DFT results

compound & space group & system & functional & result \\
\hline
As$_2$Ga$_5$Sb$_3$ & #119 & - & r2SCANh & computed smallest direct gap 0.804 eV \\
SbPbF7 & P-1 & at 4 GPa & DD-RSH-CAM+SOC & computed smallest direct gap 7.571 eV \\
CsPo & #55 & - & HSE06 & computed smallest direct gap 1.462 eV \\
As$_4$BaO$_{16}$SrZr$_2$ & #12 & shear strain of +1.2% between the [010] and [001] directions & revPBE0 & computed smallest direct gap 6.320 eV \\
O$_8$Sb$_2$Sr$_3$ & #166 & under biaxial strain of +2% in the (0001) plane, other dimensions fixed & HSE06 & computed smallest direct gap 4.364 eV \\
CaI$_3$In & #160 & - & HSE06 & computed smallest direct gap 4.218 eV \\
AuVO3 & R-3 & - & EV93 & computed smallest direct gap 0.623 eV \\
HInS & #6 & +2% strain along [001], no Poisson relaxation & HSE06+D3 & computed smallest direct gap 2.427 eV; hole mass (harmonic mean over directions) 2.726 m_e; energy relative to the unstrained cell 1.614 meV/atom; uniaxial stress, positive in tension 1.249 GPa \\
ScNaV2O7 & C2 & - & PBEsol+U & computed smallest direct gap 3.437 eV \\
Li2Ba7Cd2P12O40 & P-1 & - & PBEsol & computed smallest direct gap 4.034 eV \\
Hg$_2$Te$_3$Zn & #36 & in the unit cell of CdHg$_2$Te$_3$ & r2SCANh & computed smallest direct gap 0.459 eV \\
Hf$_2$O$_8$SiZr & #111 & - & PBEsol & computed smallest direct gap 3.932 eV \\
AlSiO3 & P-31m & +1% uniaxial strain along [1-100] & HSE06 & computed smallest direct gap 7.092 eV; hole mass (harmonic mean over directions) 0.790 m_e; energy relative to the unstrained cell 1.089 meV/atom; uniaxial stress, positive in tension 3.236 GPa \\
LaTlTe2 & R-3m & - & HSE06@PBE & computed smallest direct gap 2.287 eV \\
Pb5Mg2Se2Te5 & R3m & +1.5% biaxial strain in the (0001) plane, other dimensions held & HSE06 & computed smallest direct gap 1.025 eV; energy relative to the unstrained cell 4.290 meV/atom; mean in-plane stress, positive in tension 1.474 GPa \\
Cd$_3$S$_3$TeZn & #156 & under 4 GPa & HSE06 & computed smallest direct gap 0.679 eV \\